Computed values

* B at a subsurface interstitial site of Al-terminated Al3Ta(110), 1.4 B nm⁻², minimum-energy subsurface site no deeper than 2.15 Å: r²SCAN+rVV10 on rescaled rev-vdW-DF2 geometries (remark: the same calculation in rev-vdW-DF2 missed its lab check on pure metals) energy change on absorbing one boron atom from BH3 gas, leaving 3/2 H2 in the gas phase (negative if energy is released) -0.07 eV, energy with respect to surface-adsorbed B -0.79 eV
* subsurface H_i in Cu(111), H in its lowest-energy position at 2.15–4.3 Å depth, 2.0 atoms nm⁻²: BEEF-vdW on rescaled rev-vdW-DF2 geometries (remark: the same calculation in rev-vdW-DF2 missed its lab check on pure metals) E_abs = E(host + H) − E(host) − ½ E(H2, gas) 0.67 eV, energy with respect to surface-adsorbed H 0.68 eV
* interstitial oxygen just below the silicon-terminated (111) surface of C54-phase TiSi2, axes a < b < c, 1.5 O atoms/nm², most stable site up to 2.15 Å deep: BEEF-vdW on rescaled rev-vdW-DF2 geometries (remark: the same calculation in rev-vdW-DF2 missed its lab check on pure metals; the clean surface is partly reconstructed) E_abs(O) relative to gas-phase H2O minus H2 (negative = energetically favorable) 0.90 eV, energy with respect to surface-adsorbed O 1.97 eV
* subsurface C_i in Pd(111), 1.7 C nm⁻², minimum-energy subsurface site no deeper than 2.15 Å: BEEF-vdW on rescaled rev-vdW-DF2 geometries (remark: the same calculation in rev-vdW-DF2 missed its lab check on pure metals) E_abs(C) relative to gas-phase CH4 minus 2 H2 (negative = energetically favorable) 1.34 eV, energy with respect to surface-adsorbed C -0.66 eV
* C absorbed interstitially just under the Si-terminated (112) surface of WSi2 (tetragonal), C in its lowest-energy position at 2.15–4.3 Å depth, 1.2 atoms nm⁻²: rev-vdW-DF2 (remark: this method missed its lab check on pure metals; a host atom moved far off its site) E_abs(C) relative to gas-phase CH4 minus 2 H2 (negative = energetically favorable) 4.10 eV, energy with respect to surface-adsorbed C 1.96 eV
* subsurface interstitial H under the stepped Mo(321) surface, 1.8 H atoms/nm², most stable site up to 2.15 Å deep: BEEF-vdW on rescaled rev-vdW-DF2 geometries (remark: the same calculation in rev-vdW-DF2 missed its lab check on pure metals) E_abs = E(host + H) − E(host) − ½ E(H2, gas) 0.74 eV, energy with respect to surface-adsorbed H 1.38 eV
* interstitial carbon just below the Al/Co-terminated (110) surface of CoAl, 1.5 C nm⁻², minimum-energy subsurface site no deeper than 2.15 Å: BEEF-vdW on rescaled rev-vdW-DF2 geometries (remark: the same calculation in rev-vdW-DF2 missed its lab check on pure metals) E_abs(C) relative to gas-phase CH4 minus 2 H2 (negative = energetically favorable) 2.58 eV, energy with respect to surface-adsorbed C 0.76 eV
* atomic oxygen occupying a subsurface interstice of the stepped Ru(10-15) facet, 1.0 O nm⁻², minimum-energy subsurface site no deeper than 2.15 Å: r²SCAN+rVV10 on rescaled rev-vdW-DF2 geometries (remark: the same calculation in rev-vdW-DF2 missed its lab check on pure metals) E_abs(O) relative to gas-phase H2O minus H2 (negative = energetically favorable) 2.02 eV, energy with respect to surface-adsorbed O 2.92 eV
* interstitial oxygen just below the Ni/Si-terminated (111) surface of NiSi, axes b < a < c, 1.3 O atoms/nm², most stable site 2.15 to 4.3 Å deep: rev-vdW-DF2 (remark: this method missed its lab check on pure metals) E_abs(O) relative to gas-phase H2O minus H2 (negative = energetically favorable) 1.78 eV, energy with respect to surface-adsorbed O 3.11 eV
* subsurface F_i in W(110), 1.8 F nm⁻², minimum-energy subsurface site no deeper than 2.15 Å: rev-vdW-DF2 (remark: this method missed its lab check on pure metals) energy of absorption per F atom from HF gas, releasing ½ H2 gas (negative for exothermic uptake) 4.58 eV, energy with respect to surface-adsorbed F 5.81 eV
* subsurface H_i in Ir(111), 1.7 H nm⁻², minimum-energy subsurface site no deeper than 2.15 Å: rev-vdW-DF2 (remark: this method missed its lab check on pure metals) E_abs = E(host + H) − E(host) − ½ E(H2, gas) 1.16 eV, energy with respect to surface-adsorbed H 1.65 eV
* interstitial carbon just below the Co/Si-terminated (100) surface of CoSi, C in its lowest-energy position at 2.15–4.3 Å depth, 1.3 atoms nm⁻²: RPBE on rescaled rev-vdW-DF2 geometries (remark: the same calculation in rev-vdW-DF2 missed its lab check on pure metals; the clean slab may be magnetic) E_abs(C) relative to gas-phase CH4 minus 2 H2 (negative = energetically favorable) 5.07 eV
* interstitial fluorine just below the Al/Sc-terminated (111) surface of Al3Sc, F in its lowest-energy position at 2.15–4.3 Å depth, 1.1 atoms nm⁻²: RPBE on rescaled rev-vdW-DF2 geometries (remark: the same calculation in rev-vdW-DF2 missed its lab check on pure metals) energy of absorption per F atom from HF gas, releasing ½ H2 gas (negative for exothermic uptake) 0.80 eV, energy with respect to surface-adsorbed F 2.29 eV
* subsurface H_i in Rh(110), 1.6 H nm⁻², minimum-energy subsurface site no deeper than 2.15 Å: r²SCAN+rVV10 on rescaled rev-vdW-DF2 geometries (remark: the same calculation in rev-vdW-DF2 missed its lab check on pure metals) E_abs = E(host + H) − E(host) − ½ E(H2, gas) 0.23 eV, energy with respect to surface-adsorbed H 0.72 eV
* subsurface interstitial B under the Si-terminated TaSi2(10-12) surface, 1.0 B atoms/nm², most stable site 2.15 to 4.3 Å deep: rev-vdW-DF2 (remark: this method missed its lab check on pure metals) energy change on absorbing one boron atom from BH3 gas, leaving 3/2 H2 in the gas phase (negative if energy is released) -0.31 eV, energy with respect to surface-adsorbed B 0.68 eV
* C at a subsurface interstitial site of Al-terminated RuAl(100), C in its lowest-energy position at 2.15–4.3 Å depth, 1.4 atoms nm⁻²: r²SCAN+rVV10 on rescaled rev-vdW-DF2 geometries (remark: the same calculation in rev-vdW-DF2 missed its lab check on pure metals) E_abs(C) relative to gas-phase CH4 minus 2 H2 (negative = energetically favorable) 2.50 eV, energy with respect to surface-adsorbed C -0.18 eV
* P absorbed interstitially just under the Si-terminated (112) surface of MoSi2 (tetragonal), 1.2 P nm⁻², minimum-energy subsurface site no deeper than 2.15 Å: rev-vdW-DF2 (remark: this method missed its lab check on pure metals; a host atom moved far off its site; metastable, as a structure with a displaced host atom lies over 1 eV lower) energy change on absorbing one phosphorus atom from PH3 gas, leaving 3/2 H2 in the gas phase (negative if energy is released) 3.20 eV, energy with respect to surface-adsorbed P 4.26 eV
* interstitial silicon just below the Al/Ni-terminated (110) surface of NiAl, Si in its lowest-energy position at 2.15–4.3 Å depth, 1.4 atoms nm⁻²: rev-vdW-DF2 (remark: this method missed its lab check on pure metals; metastable, as a structure with a displaced host atom lies over 1 eV lower) absorption energy (Si taken from solid Si, negative if exothermic) 4.17 eV, energy with respect to surface-adsorbed Si 3.88 eV
* subsurface interstitial O under the Nb(110) surface, 1.6 O atoms/nm², most stable site up to 2.15 Å deep: r²SCAN+rVV10 on rescaled rev-vdW-DF2 geometries (remark: the same calculation in rev-vdW-DF2 missed its lab check on pure metals) E_abs(O) relative to gas-phase H2O minus H2 (negative = energetically favorable) -1.37 eV, energy with respect to surface-adsorbed O 1.34 eV
* subsurface B_i in Pt(111), B in its lowest-energy position at 2.15–4.3 Å depth, 2.1 atoms nm⁻²: RPBE on rescaled rev-vdW-DF2 geometries (remark: the same calculation in rev-vdW-DF2 missed its lab check on pure metals) energy change on absorbing one boron atom from BH3 gas, leaving 3/2 H2 in the gas phase (negative if energy is released) -1.30 eV, energy with respect to surface-adsorbed B 0.06 eV
* Cl at a subsurface interstitial site of Si-terminated CoSi2(111), Cl in its lowest-energy position at 2.58–5.16 Å depth, 2.0 atoms nm⁻²: RPBE on rescaled rev-vdW-DF2 geometries (remark: the same calculation in rev-vdW-DF2 missed its lab check on pure metals; the thin clean slab is slightly more stable with its upper planes slid; a whole plane shifted sideways, so it may depend on the slab's size) energy of absorption per Cl atom from HCl gas, releasing ½ H2 gas (negative for exothermic uptake) 5.37 eV, energy with respect to surface-adsorbed Cl 6.05 eV
* interstitial sulfur just below the aluminum-terminated (001) surface of θ-phase CuAl2, S in its lowest-energy position at 2.15–5 Å depth, 1.4 atoms nm⁻²: rev-vdW-DF2 (remark: this method missed its lab check on pure metals) E_abs(S) relative to gas-phase H2S minus H2 (negative = energetically favorable) 0.73 eV, energy with respect to surface-adsorbed S 3.00 eV
* subsurface interstitial H under the Ru/Si-terminated CsCl-type RuSi(110) surface, 1.4 H nm⁻², minimum-energy subsurface site no deeper than 2.15 Å: BEEF-vdW on rescaled rev-vdW-DF2 geometries (remark: the same calculation in rev-vdW-DF2 missed its lab check on pure metals) E_abs = E(host + H) − E(host) − ½ E(H2, gas) 1.10 eV, energy with respect to surface-adsorbed H 1.15 eV
* subsurface interstitial H under the Al-terminated γ-TiAl(110) surface, indices of the four-atom cell, 1.5 H atoms/nm², most stable site 2.15 to 4.3 Å deep: rev-vdW-DF2 (remark: this method missed its lab check on pure metals) E_abs = E(host + H) − E(host) − ½ E(H2, gas) 0.24 eV, energy with respect to surface-adsorbed H 0.78 eV